Simulation summary

r2SCAN with semicore states run on am-Ga2O3, Ga atom (bonded to 4 O at 1.81 to 1.87 Å), quenched, defect-free, sample ID 8 (remark: such values missed their lab check; a learned potential made the glass) finished: quadrupole coupling C_Q of ⁷¹Ga = 17.0 MHz
r²SCAN run on amorphous In-Ga-Zn oxide (In:Ga:Zn = 1:4:1), Ga atom (bonded to 5 O; to 4 O without the defect; 3.71 Å from the defect) at an O vacancy holding one H (charge -1; as H on metal; the missing O was bonded to 2 Ga; nearest metals Ga at 1.9 Å, Ga at 2.3 Å, Zn at 2.6 Å, Ga at 2.9 Å and Zn at 3.0 Å) (remark: such values missed their lab check; a learned potential made the glass; metals trap two of the electrons, and in HSE06 such forms are almost never as stable as charge +1) finished: quadrupole coupling C_Q of ⁷¹Ga = 14.9 MHz, field-gradient asymmetry η = 0.83
HSE06 on r2SCAN geometries run on a-InGaO (In:Ga = 1:5), Ga atom (bonded to 5 O; 2.97 Å from the defect) at interstitial H (charge +1; as a hydroxyl; nearest metals Ga at 2.3 Å, Ga at 2.5 Å, Ga at 2.6 Å, Ga at 3.0 Å and Ga at 3.2 Å) (remark: such values missed their lab check; a learned potential made the glass) finished: quadrupole coupling C_Q of ⁷¹Ga = -6.0 MHz
r2SCAN with semicore states run on amorphous In-Ga oxide (In:Ga = 1:2), Ga atom (bonded to 5 O at 1.85 to 2.11 Å) (the lower in coupling of 2 such), defect-free, quenched sample 3 (remark: such values missed their lab check; a learned potential made the glass) finished: quadrupole coupling C_Q of ⁷¹Ga = -16.1 MHz